{"formula": "ZnIn₃AsSe₄", "sg": "P1, No. 1", "xc": "r2SCAN, of the electrons alone, at long wavelengths", "refractive index anisotropy (Δn)": 0.031, "optical index n": 2.753}
{"formula": "monoclinic LiVO3", "sg": "C2/c", "xc": "r2SCAN+rVV10", "volumetric mass density [g cm⁻³]": 3.10, "E_hull (compound itself excluded from the hull) [meV/atom]": 14, "energy of cohesion [eV/atom]": 5.57, "observed": "density 3.0005 g/cm³ (monoclinic)"}